First-principles data

Crystal; Symmetry; System; Theory; Remark; Result
Pt3In2; P63/mmc; -; r2SCAN+SOC; The undoped crystal's own electrons and holes change the coefficient by 10 μV/K or more up to 10²¹ per cm³ at 300 K, up to 10²¹ at 600 K and up to 10²¹ at 900 K, and the second set's often at heavier doping and lower temperature too. Those values, of which some even have their sign reversed, hang on the overlap, and on giving electrons and holes the same relaxation time; "intrinsic Seebeck coefficient along the a axis at 300 K -3 μV/K; intrinsic Seebeck coefficient along the a axis at 600 K -7 μV/K; intrinsic Seebeck coefficient along the a axis at 900 K -13 μV/K; thermopower S (undoped, c direction, 300 K) 12 μV/K; thermopower S (undoped, c direction, 600 K) 11 μV/K; thermopower S (undoped, c direction, 900 K) -1 μV/K"
Ba3Sn2S7; P21/c; -; r2SCAN+rVV10; without LO-TO splitting; highest optical phonon frequency at Γ 406 1/cm
Fe4O5; Cmcm; -; r2SCAN+U; -; "largest phonon frequency in the Brillouin zone 617 1/cm; frequency of the uppermost LO branch as q → 0 617 1/cm; average phonon frequency 322 1/cm; Debye temperature ΘD based on the mean phonon frequency ⟨ω⟩ 618 K; largest gap in the vibrational density of states (VDOS) 0 1/cm; vibrational energy at 0 K 59.9 meV atom⁻¹"
BaAuO2; C2/m; T/K = 300; DFT-r2SCAN; -; "lattice thermal conductivity 3.5 W/m-K; phonon thermal conductivity of the isotopically pure crystal 3.5 W/m-K; lattice thermal conductivity including grain-boundary scattering (100 nm grains) 2.7 W/m-K; thermal diffusivity due to phonons 1.8 mm²/s; isochoric volumetric heat capacity 1.98 MJ/(m³ K); heat-capacity-weighted relative anharmonic linewidth (% of phonon frequency) 3.2"
NbAs; I41md; electrons; HSE06+SOC; -; "peak τ-scaled power factor σS²/τ at 300 K 31 ×10¹⁰ W/(m K² s); peak τ-scaled power factor σS²/τ at 600 K 69 ×10¹⁰ W/(m K² s); peak τ-scaled power factor σS²/τ at 900 K 86 ×10¹⁰ W/(m K² s)"
KO3; I4/mcm; -; DFT-r2SCAN; -; "vibrational free energy at 50 K 57 meV atom⁻¹; vibrational free energy at 100 K 53 meV atom⁻¹; vibrational free energy at 200 K 35 meV atom⁻¹; vibrational free energy at 298 K 8 meV atom⁻¹; vibrational free energy at 600 K -113 meV atom⁻¹; vibrational free energy at 1000 K -329 meV atom⁻¹"
KLa2NbO6; C2/m; -; DFT-r2SCAN; -; specific heat at constant volume at 298 K 0.402 kJ/(kg K)
InSnSbSe; R3m; -; HSE06+SOC; -; "intrinsic carrier concentration at 300 K 3.8e+19 cm⁻³; intrinsic carrier concentration at 600 K 4.6e+19 cm⁻³; intrinsic carrier concentration at 900 K 5.9e+19 cm⁻³"
FeTaMoO6; P42nm; -; r2SCAN+U; -; "centroid of the Fe-projected phonon DOS 201 1/cm; centroid of the Ta-projected phonon DOS 154 1/cm; centroid of the Mo-projected phonon DOS 247 1/cm; centroid of the O-projected phonon DOS 440 1/cm"
Zn2SnSiAs4; I-42m; -; r2SCAN+SOC; The undoped crystal's own electrons and holes change the coefficient by 10 μV/K or more up to 10¹⁹ per cm³ at 600 K and up to 10¹⁹ at 900 K, and the second set's often at heavier doping and lower temperature too. Those values, of which some even have their sign reversed, hang on the gap, and on giving electrons and holes the same relaxation time. r2SCAN usually makes a gap too narrow. HSE06 gives these bands a gap of 0.69 eV; "S_undoped(300 K) with DOS scattering -224 μV/K; S_undoped(600 K) with DOS scattering -247 μV/K; S_undoped(900 K) with DOS scattering -199 μV/K"
PrPO4; P21/c; at 300 K; DFT-r2SCAN; -; "ω at 50% κph accumulation 63 1/cm; ω at 90% κph accumulation 183 1/cm"
AgRuTeO6; P-31c; -; DFT-r2SCAN; -; "vibrational free energy at 50 K 67 meV atom⁻¹; vibrational free energy at 100 K 65 meV atom⁻¹; vibrational free energy at 200 K 54 meV atom⁻¹; vibrational free energy at 298 K 37 meV atom⁻¹; vibrational free energy at 600 K -53 meV atom⁻¹; vibrational free energy at 1000 K -227 meV atom⁻¹"